Simulation summary

compound & symmetry & case & functional & magnetic moment [μB per atom] \\
\hline
tetragonal FeMnPd$_6$ & #123 & on the lattice of MnFeNi6 & WC & 1.02 \\
monoclinic Bi$_2$Cr$_4$F$_2$O$_9$ & #12 & - & r2SCAN meta-GGA & 0.59 \\